Computed values

At the r2SCAN+rVV10 level, the reaction AlCl3 → AlCl2* + Cl* (dissociative adsorption) on bare Ir(111) (1.02 nm² cell) shows a transition-state interatomic distance of the Al–Cl bond broken in the reaction of 2.67 Å and a νi(TS), lower bound of 120 cm⁻¹.

According to r2SCAN+rVV10, the etch step *AlCl2 + *Cl → AlCl3(g) (the Al is an adatom, and takes Cl from the terrace) on RuAl(110) with 4.0 Cl per nm² on its terrace (1.00 nm² cell) (remark: r2SCAN+rVV10's magnetism here may be an artefact) has an Al-Cl separation at the saddle point (bond formed in the reaction) of 2.54 Å, a Ru-Cl distance at the transition state, a bond that the reaction breaks, shorter of two of 2.48 Å, a Ru-Cl interatomic distance at the saddle point, longer of two bonds the reaction breaks of 3.01 Å, an aluminum-chlorine distance in the transition-state geometry, for the bond that breaks of 2.75 Å and an ω_imag at the TS, lower bound on its absolute value of 116 cm⁻¹.

At the r2SCAN+rVV10 level, the etch step *AlF + *NH + HCl(g) → *AlF-Cl + *NH-H (HCl splitting its H-Cl bond over AlF and NH) on (10-10) face of AlN with one F adsorbed on each topmost Al site and one H on each topmost N site (lateral cell size: 0.93 nm²) shows a Al-Cl distance at the transition state (a bond that the reaction forms) of 2.42 Å, a N-H distance at the transition state (a bond that the reaction forms) of 1.15 Å and a chlorine–hydrogen separation in the transition state for the bond that breaks of 1.67 Å.

At the r2SCAN+rVV10 level, the reaction AlCl3 → AlCl2* + Cl* (dissociative adsorption) on Ru(0001) clean surface (1.01 nm² simulation cell) shows a transition-state interatomic distance of the Al–Cl bond broken in the reaction of 2.37 Å and a νi(TS), lower bound of 42 cm⁻¹.